L12 Pt3Zn (space group Pm-3m) | DFT (r2SCAN) | G: 72.1 GPa | tensile modulus: 196 GPa